Simulation summary

In2AsSb (space group Pmn2_1)
functional: DFT-PBE
formation energy: -0.18 eV atom⁻¹

NiZnGa4 intermetallic (space group C2/m)
functional: PET-OMat-S (machine-learned potential)
wavenumber of the lowest-lying optical phonon at the Brillouin zone centre (negative if imaginary): 52.89 1/cm

CuZr2 intermetallic, (001) thin film, ca. 11 Å thick, outermost zirconium exchanged for hafnium
functional: DFT-PBEsol
magnetic moment: 0.31 Bohr magnetons per atom

magnesium stannide (space group P-62m), (10-10) facet, slab thickness = 9.7 Å
functional: AM05
remark: doubtful: it includes the strain energy of another functional's geometry
γ_surf: 0.66 J/m^2

molybdenum (space group Im-3m), (110) facet, slab thickness = 11.1 Å
functional: DFT-PBEsol
γ_surf: 3.19 J/m^2
lab value: Mo (bcc, Im-3m): mean surface energy 2.2 J/m²

c-silicon, (111) facet, H-passivated thin film, t = 12.6 Å
functional: AM05
ionisation energy: 4.67 eV

Na2Li2Se3S (space group P3m1)
functional: SCAN
remark: doubtful: it includes the strain energy of another functional's geometry
formation energy: -0.97 eV atom⁻¹

Sn3Si3N8 (space group Pm), neutral antisite Si on the Sn sublattice (site 2 of 3), 28-atom supercell
functional: DFT (r2SCAN)
average outward movement of the atoms coordinating the defect site: -0.247 angstrom
largest displacement magnitude among host-lattice atoms: 0.360 angstrom

gallium aluminum antimonide Ga4AlSb5 (space group Imm2), (100) facet, slab thickness = 4.3 Å
functional: DFT (r2SCAN)
electron affinity (EA): 3.82 eV

Ga3P2As (space group P3m1)
functional: HSE06@PBE
calculated band-gap energy: 2.02 eV

sodium magnesium sulfide Na2MgS2 (space group P-4m2)
functional: DFT-PBEsol
highest zone-center phonon frequency of the computed cell: 333.6 1/cm

RuNiCu3 intermetallic (space group I4mm)
functional: MACE-MPA-0 (machine-learned potential)
formation energy: 0.16 eV atom⁻¹

boron nitride (space group P-6m2), 2D sheet, 2-layer
functional: hybrid DFT (HSE06)
remark: doubtful
ionisation energy: 6.62 eV

tantalum tin sulfide TaSnS4 (space group P2/m)
functional: PBE+D3(BJ)
formation energy: -0.81 eV atom⁻¹

scandium indium nitride ScInN2 (space group P4/mmm), (110) facet, slab thickness = 4.6 Å
functional: DFT-PBE
γ_surf: 0.86 J/m^2

1T-PtSSe
functional: DFT (LDA)
remark: doubtful: it includes the strain energy of another functional's geometry
formation energy: -0.47 eV atom⁻¹